- AlB2-type NbB2: LDA volume 9.0 Å³/atom
- LaIr2B2N (I4/mmm): HSE06 density of states within about 0.2 eV of the Fermi level 0.099 states/eV per atom, shear modulus (Hill average) 105.9 GPa, Young's modulus (Hill average) 278.2 GPa, elastic constant C11 362.1 GPa, elastic constant C12 199.1 GPa, elastic constant C13 184.0 GPa
- BiInS3 (P21/m): GGA-PBEsol formation energy -0.49 eV/atom
- La5ScIn2N2 (I4/mmm): HSE06 (remark: without LO-TO splitting) highest zone-center phonon 415 cm-1
- Na3LiBr4 (Pm-3m): r²SCAN bulk modulus 24 GPa
- ScTiO (P4/nmm): HSE06 lowest optical phonon at the zone centre (negative if imaginary) 190.7 cm⁻¹
- Zn2GaPN4 (I-4), +2% biaxial strain parallel to (001): r2SCAN+D4 energy relative to the unstrained cell 6.495 meV/atom, mean in-plane stress, positive in tension 4.846 GPa
- Cd2Pb2STe3 (P3m1), using the Cd2Hg2STe3 cell parameters: GGA-PBEsol (remark: without LO-TO splitting) highest zone-center phonon 299 cm-1
- TaPd2 (I4/mmm): HSE06 (remark: without LO-TO splitting) highest zone-center phonon 224 cm-1
- α-oxygen (O), at a pressure of 6 GPa: BLYP+D3 volume 12.6 Å³/atom
- Mg2Y2ZnAu3 (I4mm): GGA-PBEsol formation energy -0.61 eV/atom
- GeSi7C2 (R3m), -1% biaxial strain parallel to (0001): GGA-PBEsol calculated band gap 0.00 eV